When an N atom (in CH5AlN; bonded to 2 H and Al; accepting 3 H bonds from N) of the adsorbed product of the step N-AlMe2* + NH3 → N-AlMe(NH2)* + CH4 (earlier: AlMe3 monomer binds at N-H and loses Me as CH4) on β-Si3N4(0001) with 6.0 NH2 and 6.0 NH per nm² (coverage 0.67 per nm²) is calculated with PBEsol ΔSCF on r2SCAN+rVV10 geometries (remark: its lab check passed, but had no case like this; the product may have lower forms), the binding energy E_b of the nitrogen 1s level with respect to the vacuum level of the surface without adsorbates (calibrated to one measured line) is 401.81 eV and the N 1s binding energy shift relative to the substrate peak is 1.26 eV. We ran r2SCAN ΔSCF on r2SCAN+rVV10 geometries on an N atom (in C4H12NO3Si; bonded to 2 C and Si; accepting an H bond from O) of the adsorbed product of the step O-SiMe2(NMe2)* + O3 → O-SiMe(NMe2)(CH2-OOOH)* (earlier: SiMe2(NMe2)2 binds at O-H and loses NMe2 as HNMe2) on α-cristobalite SiO2(101) with 4.9 single silanols per nm² (coverage 0.61 per nm²) (remark: its lab check passed, but had no case like this; the product may have lower forms) and found that its binding energy E_b of the nitrogen 1s level with respect to the vacuum level of the surface without adsorbates (calibrated to one measured line) is 404.50 eV.